Calculated properties

[LAK on r2SCAN geometries] amorphous indium gallium oxide with an atomic In:Ga ratio of 1:5, Ga atom (bonded to 5 O; 3.68 Å from the defect) at an O vacancy holding one H (charge -1; as H on metal; the missing O was bonded to 3 Ga; nearest metals Ga at 1.8 Å, Ga at 1.8 Å, Ga at 2.0 Å, Ga at 3.3 Å and Ga at 3.6 Å) (remark: such values missed their lab check; a learned potential made the glass; metals trap two of the electrons, and in HSE06 such forms are almost never as stable as charge +1): quadrupole coupling C_Q of ⁷¹Ga = -13.5 MHz
[r²SCAN] amorphous In-Ga oxide (In:Ga = 1:2), Ga atom (bonded to 5 O at 1.87 to 1.98 Å) (the lower in coupling of 2 such), defect-free, quenched sample 7 (remark: such values missed their lab check; a learned potential made the glass): quadrupole coupling C_Q of ⁷¹Ga = 10.2 MHz, field-gradient asymmetry η = 0.67
[HSE06 on r2SCAN geometries] In-Ga-Zn oxide (amorphous, 1:4:1 metal atomic ratio), Ga atom (bonded to 4 O; 3.87 Å from the defect) at an O vacancy holding two H (charge +2; as one H on metal and a hydroxyl; the missing O was bonded to 2 Ga and 1 Zn; nearest metals Ga at 1.9 Å, Ga at 2.2 Å, Zn at 2.6 Å, Ga at 3.0 Å and Ga at 3.6 Å) (remark: such values missed their lab check; a learned potential made the glass): quadrupole coupling C_Q of ⁷¹Ga = -19.7 MHz
[r²SCAN] amorphous gallium zinc oxide with an atomic Ga:Zn ratio of 2:1, Ga atom (bonded to 4 O; 3.72 Å from the defect) at interstitial H (charge +1; as a hydroxyl; nearest metals Ga at 2.2 Å, Ga at 2.4 Å, Ga at 2.6 Å, Ga at 3.1 Å and Zn at 3.3 Å) (remark: such values missed their lab check; a learned potential made the glass): quadrupole coupling C_Q of ⁷¹Ga = 24.4 MHz, field-gradient asymmetry η = 0.62